DFT results

- low-density amorphous structure of InGaZnO₄ at 5.24 grams per cubic centimetre, In atom (bonded to 6 O at 2.11 to 2.37 Å), no defects, quench #1: LAK on r²SCAN geometries (remark: such values missed their lab check, which had only other elements; a learned potential made the glass) QCC C_Q for In-115 -140 MHz